Computed values

compound  method  electron barrier from the first layer into the second [eV]  hole barrier from the first layer into the second [eV]  calculated first layer's gap [eV]  calculated second layer's gap [eV]
Si1−xGex (x = 0.28125)–Si heterointerface (substrate: Si0.875Ge0.125(001))  HSE06+SOC  -0.167  0.239  0.975  1.05